DFT results

ordered BaZr$_{0.5}$Ti$_{0.5}$O$_3$ (P4/mmm), -1.5% biaxial strain in the (001) plane by rigid-ion Morse (force field) → cell volume per atom 13.5 Å³/atom